{"formula": "RuAl2", "sg": "I4/mmm", "case": "(110) surface, 13.3 Å film", "xc": "WC", "remark": "doubtful: it includes the strain energy of another functional's geometry", "γ_surf [J/m²]": 1.93}